Formula & Case & Method & Remark & Mean nearest-neighbor cation–anion distance in cation layer 1 from the polarization's positive face [Å] & Mean nearest-neighbor cation–anion distance in cation layer 2 from the polarization's positive face [Å] & Mean nearest-neighbor cation–anion distance in cation layer 3 from the polarization's positive face [Å] & Mean nearest-neighbor cation–anion distance in cation layer 4 from the polarization's positive face [Å] & Mean nearest-neighbor cation–anion distance in cation layer 5 from the polarization's positive face [Å] \\
\hline
slab model of the orthorhombic Pca21 HfO$_{2}$ (111) surface (free-standing, 5 cation layers) & P ∥ c, 6 H$_{2}$O(ads) per face, 45 Å² cell & r2SCAN+rVV10 & not checked against measurements & 2.119 & 2.122 & 2.122 & 2.122 & 2.126 \\